We ran r2SCAN+DMFT at 600 K with a fixed double counting, paramagnetic, with an assumed rate for phonons on Ta5Fe6GeSb4 (I-4) (double counting: fixed, bands: r2scan, kelvin: 600) and found that its dc resistivity ρ at T = 600 K (DMFT) is 3003 micro-ohm cm.

We ran HSE06 on CdZnTeS (P3m1) and found that its magnetization M is 0.00 μB/atom.

We ran Eliashberg theory (on r2SCAN's linear response, with PBEsol's spin-orbit correction) on InWN2 (P-6m2) (spin-orbit: if heavy) and found that its superconducting critical temperature T_c (isotropic Migdal–Eliashberg, r2SCAN, with any spin–orbit coupling correction) is 12.3 K, its anisotropic Eliashberg T_c (r2SCAN, with any spin-orbit correction) is 12.7 K, its λ_ep (r2SCAN, with any SOC correction) is 0.80, its logarithmic moment ω_log of the Eliashberg spectral function at the r2SCAN level, after any spin-orbit correction is 31.2 meV, its Sommerfeld constant from r2SCAN with any spin-orbit coupling correction included is 7.42 mJ/(mol K²) and its clean-limit London penetration depth (r2SCAN, with any spin-orbit correction) is 56 nm.

When Na6LaSb3 (R-3m) (temperature: 300, mass of: Na, mass: 6.9) is calculated with Boltzmann equation in r2SCAN, with Na's mass set to 6.9, the r2SCAN Boltzmann-transport lattice thermal conductivity κ_lat at 300 K, averaged over x, y and z, with the mass of one element artificially changed is 0.97 W/(m K), the lattice thermal conductivity along the most conductive direction at 300 K (BTE, r2SCAN, atomic mass of one element changed) is 1.06 W/(m K), the κ_lat along the lowest-conductivity axis (T = 300 K, BTE, r²SCAN, mass of one atomic species changed) is 0.79 W/(m K), the ratio of maximum to minimum directional lattice thermal conductivity at 300 K from the Boltzmann transport equation with r2SCAN and an altered atomic mass for one element is 1.33, the direction-averaged κ_L at 300 K without isotope scattering (r2SCAN phonon BTE, modified atomic mass for one element) is 0.97 W/(m K) and the mean phonon Γ/ω at 300 K (r2SCAN BTE, atomic mass of one species altered) is 6.50 %.

We ran r2SCAN+rVV10 on Ta7W2ReSb2 (P-4m2) and found that its formation enthalpy is -0.11 eV/atom.

Measurements on TiNiSn (F-43m) find a thermal conductivity of 9 W/(m K) (half-Heusler, 298 K, total, approximate) and a thermal conductivity of 7 W/(m K) (half-Heusler, 298 K, cast, total). When half-Heusler TiNiSn is calculated with r2SCAN, the κ_lat along the a axis at 300 K from the phonon Boltzmann equation in r2SCAN is 17.69 W/(m K), the lattice thermal conductivity along the b axis at 300 K (BTE, r2SCAN) is 17.69 W/(m K), the κ_L along c at 300 K (r2SCAN-BTE) is 17.69 W/(m K), the cutoff MFP giving half of the total lattice thermal conductivity at 300 K by the BTE with the r2SCAN meta-GGA is 103.0 nm, the isotopically pure average lattice thermal conductivity at 300 K (r2SCAN, BTE) is 18.70 W/(m K) and the proportion of heat-carrying phonon scattering due to four-phonon interactions in an r2SCAN BTE calculation at 300 K is 3.2 %.

When TlYTe4 (P4/nmm) is calculated with r2SCAN+rVV10, the mean atomic volume is 32.7 A^3/atom.

We ran r2SCAN on the (111) surface of Sc8O7N (Fm-3m) and found that its surface formation energy is 1.36 J m-2.

We ran r2SCAN on the (013) PON surface (P212121) (remark: may be polar) and found that its surface formation energy is 1.51 J m-2.

When La4Se4I (I4/m) is calculated with r2SCAN+rVV10, the K_0 is 51 GPa.

As measured, Co (fcc, Fm-3m) has a work function of 5 eV. We ran r2SCAN on the (111) face-centered cubic Co surface and found that its work function is 5.10 eV.

We ran r2SCAN on Pt2GaGe3 (P-4m2) and found that its D_calc is 10.50 g/cm3, its energy relative to competing phases is 18 meV atom⁻¹, its crystal binding energy relative to isolated atoms is 4.69 eV/atom and its DOS at E_F is 0.25 per eV per atom.

We ran HSE06 on BeB2C2 (Pmmn) and found that its calculated smallest valence-to-conduction band separation at the same k-point is 1.66 eV, its D_calc is 2.35 g/cm3 and its energy relative to competing phases is 30 meV atom⁻¹.

When ordered Ga0.25Al0.75Sb (P-43m) is calculated with HSE06, the calculated smallest valence-to-conduction band separation at the same k-point is 1.34 eV.

When In3S4 (P-3m1) is calculated with r2SCAN, the magnetization M is 0.00 μB/atom.

When Cd2InAsS2 (Pmn21) is calculated with HSE06, the mean atomic volume is 26.5 A^3/atom.

When Li4AgAuSb2 (P-4m2) is calculated with r2SCAN, the magnetization M is 0.00 μB/atom.

When ordered In0.125Al0.875N (Cm) is calculated with r2SCANh, the formation enthalpy is -1.42 eV/atom.

When LaIr4Sn2GeSb9 (P1) (temperature: 300) is calculated with Boltzmann equation in PET-MAD, on a structure that the potential relaxed and DFT didn't, the coherence fraction κ_C/κ_L at 300 K (MLIP, BTE) is 7.35 %, the Γ_4ph/Γ_total of heat-carrying modes (300 K, BTE, ML potential) is 8.4 %, the phonon mean free path at which the normalized cumulative κ_L reaches 0.5 (BTE with an MLFF, T = 300 K) is 29.1 nm, the κ_L along a at 300 K (MLIP, BTE) is 1.89 W/(m K), the MLIP-BTE κ_l ∥ b at 300 K is 2.02 W/(m K) and the κ_L,c(300 K) from MLIP + phonon BTE is 1.91 W/(m K).

When ZnO (wurtzite, P63mc) is measured, the thermal conductivity is 60 W/(m K) (in the basal plane). When zincblende ZnO (temperature: 300, grain: 20) is calculated with r2SCAN, the maximum directional lattice thermal conductivity at 300 K from the Boltzmann transport equation with r2SCAN is 52.90 W/(m K), the isotopically pure average lattice thermal conductivity at 300 K (r2SCAN, BTE) is 59.42 W/(m K), the proportion of heat-carrying phonon scattering due to four-phonon interactions in an r2SCAN BTE calculation at 300 K is 14.0 %, the cutoff MFP giving half of the total lattice thermal conductivity at 300 K by the BTE with the r2SCAN meta-GGA is 122.7 nm, the κ_lat along the a axis at 300 K from the phonon Boltzmann equation in r2SCAN is 52.90 W/(m K) and the lattice thermal conductivity along the b axis at 300 K (BTE, r2SCAN) is 52.90 W/(m K).

We ran derived from AMSET without the carriers' screening of phonons (r2SCAN's bands fitted to HSE06's, with spin-orbit coupling), and from the phonons' Boltzmann equation (r2SCAN+rVV10) on Ba2CdAsP (Cmc21) and found that its maximum n-type thermoelectric figure of merit at 900 K (κ_L scaled from 300 K) is 0.48.

We ran r2SCAN+rVV10 on the (001) surface of tetragonal BaO2 (I4/mmm) and found that its ionization potential is 4.64 eV.

We ran r2SCAN+rVV10 on the (3-1-21) Sr6Nb7O21 surface (R-3) and found that its surface formation energy is 1.59 J m-2.

We ran r2SCAN on the (110) surface of OsSi2 (Cmce) and found that its work function is 4.92 eV.